Calculated properties

| Crystal | Space group | System | Functional | Wavenumber of the lowest-lying optical phonon at the Brillouin zone centre (negative if imaginary) [cm⁻¹] |
|---|---|---|---|---|
| ZnPb$_{3}$S$_{2}$Se$_{2}$ | R3m | on the lattice of Pb3CdS2Se2 | hybrid DFT (HSE06) | -39.36 |
| VWS₃Se | P3m1, No. 156 | (0001) plane strained biaxially by +1.5% | rVV10 | 27.16 |